Calculated properties

compound  symmetry  theory  remark  result
Fe1 O6 Sr2 Ta1  P2₁/c, monoclinic  r²SCAN+U  -  electron mass (along b) 2.0 m_e; electron mass (at 18° from the normal to the bc plane) 3.1 m_e; electron mass (at 18° from c) 21 m_e
Ac2 Pu1 Rb3 Te6  C2/m, monoclinic  r²SCAN+rVV10  -  energy above hull 5 meV/atom; cohesive energy 4.06 eV/atom; density 5.73 g/cm³; formation energy with spin-orbit coupling -1.640 eV/atom
Fe1 La1 Ru1  Imma, orthorhombic  r2SCAN meta-GGA  metallic, and in good metals electrons carry most of the heat  bulk over shear modulus 4.55; longitudinal sound speed 4.08 km/s; transverse sound speed 1.68 km/s; mean sound speed 1.90 km/s; Debye temperature 214 K; minimum lattice thermal conductivity 0.59 W/(m K)
Al1 Ca2 Ge4 Zn3  P-4m2, tetragonal  r2SCAN meta-GGA  -  colour CIELAB (L*) 77; colour CIELAB (a*) 0.00; colour CIELAB (b*) -4; colour CIELAB (C*) 4
C₆H₂₀N₂O₉Pt  P-1, triclinic  r²SCAN+rVV10 shifted to the HSE06 gap  -  refractive index at long wavelengths 1.66; electronic permittivity 2.75; refractive index at 589 nm 1.68; birefringence at long wavelengths 0.071; birefringence at 589 nm 0.075; Abbe number 43
Ir2 Zr5  C2/c, monoclinic  r2SCAN meta-GGA  -  plasma frequency 1.87 eV; rms Fermi velocity 2.03 ×10⁵ m/s; resistivity times mean free path 31.8 ×10⁻¹⁶ Ω m²; lowest plasma frequency 1.32 eV; highest plasma frequency 2.28 eV; resistivity times mean free path along best axis 23.1 ×10⁻¹⁶ Ω m²
Ag7 Ba2 Ga2  C2/m, monoclinic  r2SCAN meta-GGA  -  reflectance (450 nm) 61 %; reflectance (550 nm) 66 %; reflectance (633 nm) 67 %; reflectance (650 nm) 67 %
tetragonal ZrAl₃  -  r2SCAN meta-GGA  -  permittivity at 633 nm (ε1) 5.8; permittivity at 633 nm (ε2) 33